At the r2SCAN meta-GGA level, a rhombohedral Sc8MgTi9B36(0001) slab [R-3m] shows a surface energy of 3.27 J m⁻². At the r2SCAN meta-GGA level, a monoclinic Zn2GeSiN4(001) slab [P21] shows a surface energy of 2.00 J m⁻².